At the optB88-vdW level, fcc Co shows a bulk modulus of 216 GPa. In the lab, it shows a bulk modulus of 187 GPa (fcc).

According to WC, a substitutional Sn impurity at the Sb site (SnSb) (7-fold site) in Ir3Ge7-type Mo₃Sb₇ (x_Sn = 7.14%) has a density of states within about 0.4 eV of the Fermi energy of 0.896 states/eV per atom.

At the DFT (PBE) level, ordered Al₀.₇₅In₀.₂₅N (No. 12) shows a calculated band gap E_g of 2.92 eV.

At the DFT (PBEsol) level, BiSi₁₅ (No. 2) (small pair separation) shows a pair interaction energy (negative = attractive) of 0.060 eV.

At the r2SCAN meta-GGA level, TaMoCN (No. 187) shows a density of states within about 0.2 eV of the Fermi energy of 0.450 states/eV per atom.

According to rev-vdW-DF2, ordered W₀.₇₅Mo₀.₂₅Te₂ (No. 6) has an E_form of -0.06 eV/atom.

According to DFT (PBEsol), a substitutional Mo impurity at the vanadium site (Mo_{V}) in TaVC (No. 164) (sublattice concentration 1/8) has a substitution energy E_sub of 0.18 eV.

At the DFT (PBEsol) level, a (100)-oriented VMoCo₂Si₂ surface (No. 31) (5.3 Å thin film) shows a density of states within about 0.2 eV of the Fermi energy of 1.211 states/eV per atom.

At the SevenNet-l3i5 (machine-learned potential) level, a neutral vacancy on the Mg sublattice (VMg) (site 1 of 2) in Mg₂CdZn₃Se₆ (No. 156) (36-atom simulation cell, with respect to the elemental phases) shows an E_form of 4.54 eV.

According to rev-vdW-DF2, a 2D sheet of BN (No. 42) (3-layer stack) has an effective mass of electrons of 0.43 m_e.

At the r2SCAN meta-GGA level, a (112̄0)-oriented CuPt-ordered InAs₀.₅Sb₀.₅ surface (No. 160) (6.7 Å thin film) shows a mean NN distance of 2.687 angstrom, a slab thickness between the outermost nuclei of 5.212 angstrom and a minimum atomic pair distance r_min of 2.615 angstrom.

At the DFT (PBEsol) level, a neutral vacancy on the O sublattice (VO) (site 1 of 4) in Hf₄SnGeSi₂O₁₆ (No. 115) (24-atom simulation cell, with respect to the elemental phases) (remark: doubtful: it includes the strain energy of another functional's geometry) shows an E_form of 5.60 eV.